Computed values

[MACE-MPA-0 (machine-learned potential)] HfTi5N6 (P2/m), neutral N vacancy (site 3 of 4), 24-atom cell, from the pure elements: formation enthalpy = 2.70 eV
[PET-OMat-S+D3(BJ) (machine-learned potential)] SnTiS3Se (P3m1, trigonal), neutral Sn interstitial, 24-atom cell, chemical potentials of the pure elements: formation enthalpy = 0.32 eV
[SCAN] K3B2Ta2NbO12 (Amm2, orthorhombic), neutral B interstitial, 40-atom cell, chemical potentials of the pure elements (remark: doubtful: it includes the strain energy of another functional's geometry): formation enthalpy = 3.16 eV
[PET-OMAD-S (machine-learned potential)] Ru6MoNb (P4/mmm, tetragonal), neutral vacancy on the Mo sublattice, referenced to the elemental phases, 32 atoms per supercell, biaxial ε∥ = +2% in (001): formation enthalpy = 4.02 eV
[SevenNet-l3i5 (machine-learned potential)] AlLiSi (P4/nmm, tetragonal), neutral Si-on-Al antisite, 24-atom cell, chemical potentials of the pure elements: formation enthalpy = 0.74 eV
[DFT (r2SCAN)] Na2H (P-3m1, trigonal), neutral H interstitial, 27-site supercell, μ_H at the H-rich limit: formation enthalpy = -0.13 eV
[DFT-PBE] Ga2PAs (P-4m2), neutral P-on-As antisite, 32-atom cell, from the pure elements: formation enthalpy = -0.15 eV
[SevenNet-l3i5 (machine-learned potential)] LiCsH4SO5 (Cm, monoclinic), neutral vacancy on the H sublattice (site 2 of 3), 24-atom cell, chemical potentials of the pure elements: formation enthalpy = 2.18 eV
[DFT (LDA)] Sb4S4BrI3 (Pm), neutral S vacancy (site 3 of 4), 24-atom cell, from the pure elements (remark: doubtful: it includes the strain energy of another functional's geometry): formation enthalpy = 1.59 eV
[SevenNet-0 (machine-learned potential)] Pt3CoSi4 (Pm, monoclinic), neutral vacancy on the Si sublattice (next to 1 Co and 5 Pt), 32-atom cell, chemical potentials of the pure elements: formation enthalpy = 1.14 eV
[MACE-MPA-0+D3(BJ) (machine-learned potential)] ZrHf3O8 (I-42m, tetragonal), neutral Zr-on-Hf antisite (site 2 of 2), 48-atom cell, chemical potentials of the pure elements: formation enthalpy = 0.63 eV
[DFT-PBEsol] Ge15Si (Pm), neutral Ge vacancy (site 14 of 15), 32-atom cell, Ge-rich (remark: doubtful: it includes the strain energy of another functional's geometry): formation enthalpy = 2.36 eV
[PBE+D4] Ga4Te2SeS (P3m1, trigonal), neutral Se-on-Te antisite (site 3 of 4), 48-atom cell, chemical potentials of the pure elements (remark: doubtful: it includes the strain energy of another functional's geometry): formation enthalpy = -0.61 eV
[DFT (LDA)] TiS2 (I4_1/amd, tetragonal), neutral vacancy on the Ti sublattice, 24-site supercell, μ_S at the S-rich limit (remark: doubtful: it includes the strain energy of another functional's geometry): formation enthalpy = 2.73 eV
[DFT (LDA)] Ge3Si5 (Amm2, orthorhombic), neutral Ge interstitial, 32-site supercell, μ_Si at the Si-rich limit: formation enthalpy = 3.33 eV
[PET-OMat-S (machine-learned potential)] AlGa3N4 (P-43m, cubic), neutral Ga-on-Al antisite, 32-atom cell, chemical potentials of the pure elements: formation enthalpy = 1.85 eV